r²SCAN+rVV10 run on orthorhombic In3Te in Imma finished: compression modulus = 37 GPa
an index that was given by hand run on orthorhombic TiGaSi in Cmcm, gap: HSE06, wavelength: 365, period: 100, width: 30, height: 150 (remark: with an index that was given by hand) finished: ER of the wire-grid polarizer (WGP) at 365 nm = 35.2 dB, wire-grid polarizer transmittance at 365 nm = 68 %, real part of the film's complex refractive index at 365 nm = 2.64, film k at 365 nm = 3.46